Computed values

With r²SCAN, we obtain for Pt$_{2}$RuSc$_{3}$ [P4/mmm, tetragonal] a formation energy per atom of -1.13 eV/atom.
Calculations on AuNb$_{6}$Pt [Pm-3, cubic] with r²SCAN yield a formation energy per atom of -0.30 eV/atom.
With r²SCAN, we obtain for Mg14NiZn [Amm2] a formation energy per atom of 0.02 eV/atom.
Calculations on AuRhY$_{3}$ [P2$_{1}$/c, monoclinic] with r²SCAN yield a formation energy per atom of -0.76 eV/atom.